Simulation summary

amorphous hydrogenated carbon (a-C:H) containing 36 at.% hydrogen (C₉₆H₅₄ model), reaction C=C + HF → C(F)-CH of one molecule with one C=C bond, at one 1.32 Å bond picked as typical, with the attacked C bonded to 3 C, and the double bond's other C to 3 C at angles of 116° and 126° to the bond, in the product
functional: r²SCAN+rVV10
remark: the glass is a bond-switching model
distance from the attacked C to the double bond's other C: 1.51 Å
distance from the molecule-derived F to the attacked C site: 1.44 Å
separation of the migrating hydrogen from the molecule-derived fluorine: 1.99 Å
distance from the double bond's other C to the transferred H: 1.09 Å